Relaxed structures from a DFT study of In on Cd's site next to P on Te's site in CdTe (F-43m)

They can include metastable forms, forms that only their symmetry keeps from distorting, and reference structures, such as a clean host or a free molecule. Many lattices were held, and may come from another functional. Learned potentials proposed many of the starting structures, and made any amorphous part.

A supercell with the defect (31 Cd, 1 In, 1 P and 31 Te atoms), relaxed in r2SCAN:
64
Lattice="0 0 13.1147 0 13.1149 0 -13.1149 0 0" pbc="T T T"
Cd -6.537 0.025 0.017
Cd -0.009 0.026 0.002
Cd -9.846 3.258 0.038
Cd -6.53 6.551 0.007
Cd -3.305 9.827 0.039
Cd -3.093 3.464 0.151
In -0.173 6.386 0.171
Te -4.865 1.689 1.611
Te -8.188 4.911 1.646
P -1.618 4.926 1.632
Te -11.523 8.143 1.624
Te -8.201 11.464 1.641
Te -1.642 11.479 1.643
Te -11.513 1.661 1.669
Te -4.886 8.151 1.676
Cd -0.144 3.458 3.099
Cd -3.093 6.406 3.093
Cd -9.852 0.014 3.271
Cd -3.287 0.034 3.28
Cd -6.526 3.275 3.282
Cd -9.846 6.519 3.299
Cd -6.545 9.822 3.272
Cd -0.044 9.83 3.299
Te -8.194 1.641 4.916
Te -1.611 1.689 4.868
Te -11.512 4.889 4.896
Te -4.865 4.946 4.868
Te -8.203 8.187 4.915
Te -1.668 8.156 4.894
Te -11.483 11.466 4.913
Te -4.914 11.477 4.915
Cd -0.022 0.025 6.532
Cd -9.852 3.287 6.543
Cd -3.287 3.278 6.524
Cd -6.537 6.54 6.533
Cd -0.009 6.555 6.531
Cd -3.28 9.824 6.541
Cd -6.56 0.004 6.553
Cd -9.843 9.837 6.553
Te -11.483 1.644 8.206
Te -4.914 1.642 8.195
Te -8.2 4.916 8.208
Te -1.642 4.914 8.194
Te -11.484 8.185 8.195
Te -4.911 8.186 8.208
Te -8.198 11.472 8.2
Te -1.64 11.468 8.204
Cd -9.842 0.004 9.836
Cd -3.281 0.017 9.849
Cd -6.545 3.285 9.85
Cd -0.044 3.258 9.842
Cd -3.305 6.519 9.845
Cd -9.845 6.576 9.843
Cd -13.103 9.834 9.838
Cd -6.561 9.836 9.836
Te -8.203 1.642 11.485
Te -1.668 1.663 11.516
Te -11.523 4.933 11.529
Te -4.886 4.881 11.521
Te -1.616 8.145 11.527
Te -8.187 8.182 11.49
Te -11.484 11.477 11.487
Te -4.911 11.465 11.486
Cd -9.845 9.829 13.096

A supercell with the defect (31 Cd, 1 In, 1 P and 31 Te atoms), relaxed in HSE06:
64
Lattice="0 0 13.1147 0 13.1149 0 -13.1149 0 0" pbc="T T T"
Cd -6.538 0.023 0.017
Cd -0.007 0.025 0.002
Cd -9.845 3.26 0.038
Cd -6.531 6.552 0.006
Cd -3.303 9.827 0.039
Cd -3.095 3.462 0.146
In -0.172 6.386 0.17
Te -4.866 1.688 1.612
Te -8.188 4.912 1.646
P -1.618 4.929 1.629
Te -11.527 8.139 1.62
Te -8.202 11.464 1.641
Te -1.642 11.479 1.643
Te -11.511 1.661 1.667
Te -4.888 8.154 1.673
Cd -0.141 3.457 3.1
Cd -3.095 6.411 3.095
Cd -9.851 0.013 3.272
Cd -3.286 0.034 3.28
Cd -6.525 3.275 3.282
Cd -9.845 6.519 3.297
Cd -6.546 9.823 3.273
Cd -0.043 9.83 3.298
Te -8.194 1.641 4.916
Te -1.611 1.688 4.869
Te -11.511 4.89 4.897
Te -4.866 4.946 4.869
Te -8.204 8.187 4.914
Te -1.666 8.158 4.895
Te -11.483 11.466 4.913
Te -4.914 11.476 4.916
Cd -0.022 0.024 6.533
Cd -9.851 3.285 6.544
Cd -3.286 3.277 6.523
Cd -6.538 6.54 6.534
Cd -0.007 6.555 6.532
Cd -3.28 9.823 6.542
Cd -6.56 0.004 6.554
Cd -9.842 9.836 6.554
Te -11.483 1.644 8.206
Te -4.914 1.642 8.196
Te -8.202 4.917 8.208
Te -1.642 4.915 8.193
Te -11.484 8.186 8.196
Te -4.911 8.186 8.208
Te -8.199 11.472 8.201
Te -1.64 11.467 8.205
Cd -9.842 0.004 9.836
Cd -3.28 0.015 9.849
Cd -6.546 3.284 9.85
Cd -0.044 3.259 9.842
Cd -3.303 6.519 9.845
Cd -9.845 6.576 9.843
Cd -13.102 9.833 9.839
Cd -6.56 9.836 9.836
Te -8.204 1.643 11.486
Te -1.666 1.662 11.514
Te -11.527 4.937 11.532
Te -4.888 4.884 11.518
Te -1.613 8.142 11.53
Te -8.189 8.183 11.489
Te -11.484 11.476 11.486
Te -4.911 11.465 11.486
Cd -9.845 9.829 13.097

A supercell with the defect (31 Cd, 1 In, 1 P and 31 Te atoms), relaxed in PBEsol:
64
Lattice="0 0 13.1147 0 13.1149 0 -13.1149 0 0" pbc="T T T"
Cd -6.539 0.023 0.017
Cd -0.008 0.026 0.001
Cd -9.844 3.26 0.038
Cd -6.531 6.552 0.006
Cd -3.304 9.828 0.038
Cd -3.098 3.459 0.146
In -0.176 6.384 0.174
Te -4.866 1.687 1.614
Te -8.185 4.911 1.647
P -1.63 4.914 1.643
Te -11.517 8.147 1.631
Te -8.2 11.464 1.642
Te -1.642 11.481 1.643
Te -11.511 1.661 1.667
Te -4.886 8.152 1.675
Cd -0.14 3.452 3.105
Cd -3.098 6.411 3.099
Cd -9.851 0.013 3.271
Cd -3.288 0.033 3.28
Cd -6.526 3.275 3.282
Cd -9.844 6.519 3.297
Cd -6.546 9.823 3.272
Cd -0.044 9.832 3.297
Te -8.195 1.641 4.916
Te -1.614 1.687 4.87
Te -11.511 4.891 4.896
Te -4.866 4.944 4.87
Te -8.201 8.186 4.915
Te -1.666 8.157 4.894
Te -11.483 11.467 4.913
Te -4.914 11.476 4.916
Cd -0.021 0.024 6.534
Cd -9.851 3.286 6.544
Cd -3.288 3.277 6.524
Cd -6.539 6.541 6.534
Cd -0.008 6.556 6.531
Cd -3.281 9.824 6.541
Cd -6.56 0.005 6.552
Cd -9.842 9.837 6.552
Te -11.483 1.644 8.205
Te -4.914 1.641 8.196
Te -8.2 4.915 8.208
Te -1.642 4.915 8.191
Te -11.483 8.186 8.195
Te -4.911 8.186 8.206
Te -8.198 11.472 8.2
Te -1.641 11.468 8.204
Cd -9.842 0.005 9.835
Cd -3.281 0.016 9.848
Cd -6.546 3.285 9.849
Cd -0.044 3.261 9.841
Cd -3.304 6.519 9.844
Cd -9.844 6.577 9.842
Cd -13.102 9.835 9.837
Cd -6.56 9.837 9.835
Te -8.201 1.642 11.486
Te -1.666 1.663 11.515
Te -11.517 4.926 11.525
Te -4.886 4.882 11.52
Te -8.186 8.182 11.49
Te -1.622 8.151 11.521
Te -11.483 11.477 11.486
Te -4.911 11.466 11.486
Cd -9.844 9.83 13.095

A supercell with the defect (31 Cd, 1 In, 1 P and 31 Te atoms), relaxed in RPBE:
64
Lattice="0 0 13.1147 0 13.1149 0 -13.1149 0 0" pbc="T T T"
Cd -6.538 0.024 0.016
Cd -0.008 0.029 0.001
Cd -9.846 3.259 0.039
Cd -6.527 6.551 0.006
Cd -3.306 9.825 0.04
Cd -3.09 3.464 0.148
In -0.171 6.387 0.169
Te -4.863 1.692 1.604
Te -8.186 4.912 1.646
P -1.617 4.922 1.635
Te -11.521 8.146 1.625
Te -8.2 11.464 1.64
Te -1.643 11.481 1.641
Te -11.511 1.659 1.673
Te -4.886 8.15 1.683
Cd -0.137 3.457 3.1
Cd -3.089 6.409 3.092
Cd -9.849 0.01 3.273
Cd -3.287 0.038 3.279
Cd -6.522 3.275 3.282
Cd -9.846 6.519 3.298
Cd -6.548 9.824 3.275
Cd -0.046 9.83 3.297
Te -8.192 1.642 4.915
Te -1.605 1.691 4.866
Te -11.511 4.884 4.898
Te -4.863 4.953 4.865
Te -8.205 8.187 4.916
Te -1.673 8.157 4.895
Te -11.484 11.465 4.913
Te -4.913 11.479 4.915
Cd -0.022 0.024 6.533
Cd -9.849 3.285 6.547
Cd -3.287 3.278 6.52
Cd -6.538 6.541 6.533
Cd -0.008 6.557 6.529
Cd -3.283 9.826 6.544
Cd -6.561 0.004 6.553
Cd -9.845 9.836 6.555
Te -11.484 1.644 8.207
Te -4.913 1.643 8.193
Te -8.199 4.917 8.208
Te -1.643 4.916 8.191
Te -11.485 8.184 8.196
Te -4.912 8.186 8.209
Te -8.2 11.472 8.2
Te -1.64 11.468 8.204
Cd -9.845 0.003 9.836
Cd -3.283 0.013 9.846
Cd -6.548 3.282 9.848
Cd -0.046 3.26 9.842
Cd -3.306 6.518 9.848
Cd -9.845 6.575 9.844
Cd -13.105 9.833 9.839
Cd -6.564 9.836 9.837
Te -8.204 1.641 11.485
Te -1.673 1.662 11.515
Te -11.52 4.932 11.526
Te -4.886 4.874 11.522
Te -1.617 8.148 11.524
Te -8.187 8.18 11.492
Te -11.485 11.477 11.488
Te -4.912 11.463 11.486
Cd -9.846 9.828 13.098
